Q: What does B3LYP-D4/C-PCM give for hydrolytic cleavage of the germanium–oxygen bond of the GeO model compound Ge(OH)-OGeOH by H3O⁺ in aqueous acid (microsolvated by 3 extra waters, 1 mol/L etchant, associative route) (remark: this method missed its lab check)?
A: The ΔG at 25 °C from the lower to the upper of the two points defining the ωB97M-V barrier is 14.5 kJ mol⁻¹.

Task: estimate the DFT-r2SCAN result for Na interstitial at the (a+c)-type threading dislocation of mixed character in AlN in P6_3mc, hexagonal (b = 1/3⟨11-23⟩, line direction [0001], slip plane (1-100), lowest-energy core found, one defect every 10.0 Å along the line) (remark: this method missed its lab check in Si; the core shifts or is rebuilt, so it depends on the defects' spacing; may not be converged with the cell's size).
Answer: E_b to the dislocation (q = +1, E_b > 0 attractive) 3.72 eV and E_b to the dislocation (q = -1, E_b > 0 attractive) 8.33 eV